First-principles data

We ran HSE06+D3(BJ) on ordered Zr₀.₅Ti₀.₅Te₃ [P1̄, no. 2] and found that its formation enthalpy is -0.7 eV/atom. When ordered CdS₀.₇₅Te₀.₁₂₅Se₀.₁₂₅ [Pm, no. 6] is calculated with PET-OMAD-S (machine-learned potential), the formation enthalpy is -0.6 eV/atom.